PBEsol + defect scattering theory predicts that O in an interstitial position in TiSi2 (titanium disilicide) in No. 70 (a < b < c) (remark: not checked against measurements) has a Tr(Δρ_0)/(3c) (c → 0) of 15.2 μΩ cm per at.%.
r2SCAN predicts that a Cr-for-Sc substitution in ordered Sc0.125Al0.875N in No. 8 (ordered alloy) has a m_loc(Cr), q = +2, PAW-sphere projection of 1.05 μ_B, a m_loc(Cr), q = +1, PAW-sphere projection of 1.83 μ_B, a m_loc(Cr), q = 0, PAW-sphere projection of 2.49 μ_B, a m_loc(Cr), q = -1, PAW-sphere projection of 3.05 μ_B and a m_loc(Cr), q = -2, PAW-sphere projection of 3.44 μ_B.
r2SCAN+rVV10 predicts that Pca2_1 HfO2:Si with 6.25% Si on the cation sublattice and 3.12% uncompensated O vacancies on the O sublattice (stress-free cell, one SQS of composition Hf30Si2O62, uniform +P to -P reversal, polar ↔ spacer layers) has a saddle-point volume per cation site of 32.70 Å^3 and a theoretical energy gap (at the transition state) of 1.9 eV.
harmonic transition-state theory on r2SCAN+rVV10//rev-vdW-DF2 gives CH2NH(ads) → CHNH(ads) + H(ads) on the Mo(110) surface (remark: the same calculation in rev-vdW-DF2 missed its lab check on barriers) a log10 of the forward rate constant in s⁻¹ at 200 °C of 10.4, a log10 of the forward rate constant in s⁻¹ at 300 °C of 11.0, a log10 of the forward rate constant in s⁻¹ at 400 °C of 11.3, a common logarithm of the rate constant of the back reaction in s⁻¹ per site, at 300 °C and unit coverages of 3.7 and a common logarithm of the reaction probability per molecule striking the surface from the gas at 300 °C of 0.0.
r2SCAN predicts that interstitial O in amorphous InGaZnO4 of low density (4.75 g/cm³) (charge -1, with O bonded to Ga at 2.06 Å, In at 2.14 Å, In at 2.34 Å, In at 2.55 Å) (remark: a learned potential made the glass; a lower form of another sort isn't counted) has a net charge on that O (Bader partitioning) of -1.09 e.
RPBE ΔSCF on r2SCAN+rVV10 geometries predicts that a C atom (bonded to 3 H and C) of intact adsorbed EtOH on clean Ru(0001) (adsorption density 0.99 nm⁻²) has an E_B(C 1s) (E_F = 0, calibrated to one experimental line) of 284.67 eV.
PBEsol predicts that Li/Ti co-substituted wurtzite GaN with cation-site fractions of 12.5% Li and 25% Ti (stress-free, Ga30Ti12Li6N48 SQS supercell, one configuration, monodomain) (remark: not checked against measurements) has a C11 of 262 GPa, a C12 of 119 GPa, a C13 of 101 GPa, a C33 of 218 GPa and a C44 of 72 GPa.
ωB97M-V/SMD//B3LYP-D4 predicts that the intermediate in the aqueous cleavage of the Si-O bond of Si(OH)3-OSO2OH (a cluster model of SiO2 in sulfuric acid) by acid hydrolysis with H3O⁺ (3 further explicit waters, etchant at 1 mol/L, associative path; at this point: adduct) has a Wiberg bond index of the Si–O bond to the leaving group of 0.56, a charge of the central Si in Knizia's intrinsic atomic orbital scheme of 1.91 e and a net atomic charge of the leaving O from IAO population analysis of -0.95 e.
rev-vdW-DF2//r2SCAN+rVV10 gives the reaction Sc* + F* + HNMe2(g) → Sc(NMe2)* + HF(g) at a top Sc atom (originally bonded to 5 F) on ScF3(100) slab at its fivefold-coordinated site (simulation cell with a 1.62 nm² cross-section parallel to the surface) (remark: not checked against measurements; a state may be metastable) a reaction energy of ligand uptake of 1.16 eV.
RPBE//rev-vdW-DF2 gives the reaction NH2* + O* → NH* + OH* on Si-terminated MnP-type RhSi(011) (axes b < a < c) (remark: not checked against measurements) a reaction energy with each species adsorbed separately of 0.22 eV.
r2SCAN predicts that an Y-for-Be substitution in bromellite (beryllium oxide) (remark: may be far off, from a poor partition) has an yttrium Bader net charge at a total defect charge of +1 of 2.13 e, an yttrium Bader net charge at a total defect charge of 0 of 1.61 e, an yttrium Bader net charge at a total defect charge of -1 of 1.74 e, an yttrium Bader net charge at a total defect charge of -2 of 1.35 e and an yttrium Bader net charge at a total defect charge of -3 of 1.44 e.
ωB97M(2) with measured sublimation enthalpies gives the reaction Pt(CH3)3Cp(g) + 2 H2(g) → Pt(s) + CpH(g) + 3 CH4(g) (remark: the same calculation in ωB97M-V missed its lab check) a reaction enthalpy at 298 K of -3.21 eV.